With DFT-LDA, we obtain for K$_2$PtH$_4$ in I4/mmm, No. 139 (remark: doubtful: it includes the strain energy of another functional's geometry) an E$_{form}$ of -0.57 eV atom⁻¹.
With GGA-PBEsol, we obtain for Cd2InGa3O8 in R-3m an E$_{form}$ of -1.68 eV atom⁻¹.
With DFT-LDA, we obtain for Ge2SSe in Pmc21 (remark: doubtful: it includes the strain energy of another functional's geometry) an E$_{form}$ of -0.28 eV atom⁻¹.
Calculations on SiSb$_2$O$_7$ in P6$_3$/m, No. 176 with SevenNet-0 (machine-learned potential) yield an E$_{form}$ of -1.53 eV atom⁻¹.
Calculations on Hf2ZrC3 in P-3m1 with GGA-PBE (remark: doubtful: it includes the strain energy of another functional's geometry) yield an E$_{form}$ of -0.98 eV atom⁻¹.
With GGA-PBEsol, we obtain for CaCdSn$_2$O$_6$ in R3, No. 146 an E$_{form}$ of -1.77 eV atom⁻¹.
With GGA-PBEsol, we obtain for ordered Mg$_{0.3}$Cd$_{0.5}$Hg$_{0.2}$S$_{0.2}$Se$_{0.8}$ in Pm, No. 6 an E$_{form}$ of -0.69 eV atom⁻¹.
With PET-OMAD-S (machine-learned potential), we obtain for CuSn$_4$ in Ccce, No. 68 an E$_{form}$ of -0.01 eV atom⁻¹.
With r2SCAN meta-GGA, we obtain for ordered ZnSe$_{0.2}$Te$_{0.8}$ in R3m, No. 160 an E$_{form}$ of -0.61 eV atom⁻¹.
With GGA-PBE, we obtain for YAl$_2$N$_3$ in Pmmm, No. 47 an E$_{form}$ of -1.04 eV atom⁻¹.
Calculations on ordered Zr$_{0.5}$Ti$_{0.5}$Si$_2$ in Amm2, No. 38 with r2SCAN meta-GGA yield an E$_{form}$ of -0.60 eV atom⁻¹.
Experiment gives InP (F-43m) a formation enthalpy of -88.7 kJ/mol (298 K). Calculations on wurtzite InP in P6$_3$mc, No. 186 with PET-OMAD-S (machine-learned potential) yield an E$_{form}$ of -0.20 eV atom⁻¹.
With GGA-PBEsol, we obtain for Ge$_2$As$_2$O in Cmc2$_1$, No. 36 an E$_{form}$ of -0.37 eV atom⁻¹.
With GGA-PBEsol, we obtain for MnFePtNi$_9$ in P4mm, No. 99 (remark: doubtful: it includes the strain energy of another functional's geometry) an E$_{form}$ of -0.06 eV atom⁻¹.
With PET-OMat-S (machine-learned potential), we obtain for BaCuNiAs2 in I-4m2 an E$_{form}$ of -0.56 eV atom⁻¹.
With GGA-PBE, we obtain for MnPdGe in P$\bar{6}$2m, No. 189 (remark: doubtful: it includes the strain energy of another functional's geometry) an E$_{form}$ of -0.23 eV atom⁻¹.
With GGA-PBEsol, we obtain for ordered Li$_2$GeSe$_{2.5}$S$_{0.5}$ in P1, No. 1 (remark: doubtful: it includes the strain energy of another functional's geometry) an E$_{form}$ of -0.76 eV atom⁻¹.
With GGA-PBEsol, we obtain for Si$_4$Ge$_2$CSn in Pm, No. 6 an E$_{form}$ of 0.25 eV atom⁻¹.
Calculations on ordered Hf$_{0.5}$Zr$_{0.5}$ in R$\bar{3}$m, No. 166 with GGA-PBEsol yield an E$_{form}$ of 0.06 eV atom⁻¹.
With DFT-LDA, we obtain for ordered Li$_2$CdSi$_{0.5}$Ge$_{0.5}$O$_4$ in Pm, No. 6 an E$_{form}$ of -2.26 eV atom⁻¹.
With DFT-LDA, we obtain for PdNiSi in P3m1, No. 156 (remark: doubtful: it includes the strain energy of another functional's geometry) an E$_{form}$ of -0.53 eV atom⁻¹.
With PBE+D3, we obtain for InAlO$_3$ in R32, No. 155 (remark: doubtful: it includes the strain energy of another functional's geometry) an E$_{form}$ of -2.23 eV atom⁻¹.
With PET-OMAD-S (machine-learned potential), we obtain for ordered Sr$_{0.75}$Ca$_{0.25}$Si$_2$ in C222, No. 21 an E$_{form}$ of -0.42 eV atom⁻¹.
Calculations on WMo$_2$S$_6$ in Cm, No. 8 with DFT-LDA (remark: doubtful: it includes the strain energy of another functional's geometry) yield an E$_{form}$ of -1.08 eV atom⁻¹.
With PET-MAD-S 1.6 (machine-learned potential), we obtain for SrCaCd4Sb4 in C2/m an E$_{form}$ of -0.62 eV atom⁻¹.
Calculations on SnGe$_2$Te$_2$Se in P1, No. 1 with DFT-LDA (remark: doubtful: it includes the strain energy of another functional's geometry) yield an E$_{form}$ of -0.19 eV atom⁻¹.
Calculations on Al$_5$P$_3$N$_2$ in R3m, No. 160 with GGA-PBEsol (remark: doubtful: it includes the strain energy of another functional's geometry) yield an E$_{form}$ of -0.67 eV atom⁻¹.
Calculations on a 2D form of ordered AsSbSe$_{0.5}$Te$_2$S$_{0.5}$ with MACE-MPA-0 (machine-learned potential) yield an E$_{form}$ of -0.09 eV atom⁻¹.
With PET-OMAD-S (machine-learned potential), we obtain for Li4Zn4AsP3 in P-43m an E$_{form}$ of -0.54 eV atom⁻¹.
With GGA-PBEsol, we obtain for HfTaC$_2$ in R$\bar{3}$m, No. 166 an E$_{form}$ of -0.89 eV atom⁻¹.
Calculations on Ca$_4$PSbO in I4mm, No. 107 with GGA-PBEsol yield an E$_{form}$ of -1.70 eV atom⁻¹.
With GGA-PBE, we obtain for ordered In$_{0.2}$Ga$_{0.8}$As in R3m, No. 160 an E$_{form}$ of -0.31 eV atom⁻¹.